{"formula": "Pt3Sb on an amorphous Al2O3 substrate", "xc": "r²SCAN with HSE06 band edges", "remark": "a learned potential made the glass; doubtful", "hole barrier [eV]": 3.40}
{"formula": "rhombohedral PdCoO2 (0001) with a Mn5Si3-type Y5Si3 (0001) overlayer", "xc": "r²SCAN+rVV10", "work of separation [J/m²]": 4.93, "shortest distance across [Å]": 2.16, "contact potential [eV]": -5.48}
{"formula": "tantalum nickel boride (Ta4Ni4B3)", "sg": "P-6m2, no. 187", "case": "(11-20) slab, no spin", "xc": "DFT (r2SCAN)", "surface energy [J/m2]": 2.51}
{"formula": "TiN on CdSe(10-10)", "xc": "r²SCAN with HSE06 band edges", "remark": "this method failed a lab check: a barrier's change between two contacts on one III–V crystal; this method failed a lab check: a barrier's change between two nitrides or other such compounds on Si or Ge", "electron barrier [eV]": -0.112, "hole barrier [eV]": 1.53}
{"formula": "tetragonal SnO2 (100) grown on tetragonal BaS3 (001)", "xc": "r²SCAN+rVV10 with HSE06 band edges", "valence offset (film less substrate) [eV]": -1.88, "conduction offset (film less substrate) [eV]": -1.48}
{"formula": "cubic PbS (100) with a tetragonal GeO2 (100) overlayer", "xc": "r²SCAN+rVV10", "work of separation [J/m²]": 0.404, "shortest distance across [Å]": 2.96, "interface dipole [eV]": 1.43}
{"formula": "P-3m1 MgBr2(0001) on P-3m1 Ag2BaS2(0001)", "xc": "r²SCAN+rVV10", "work of separation [J/m²]": 0.311, "shortest distance across [Å]": 3.14, "interface dipole [eV]": -0.478}
{"formula": "LiFeSi2O6", "sg": "P43", "xc": "r²SCAN+U", "net moment [μB/atom]": 0.00}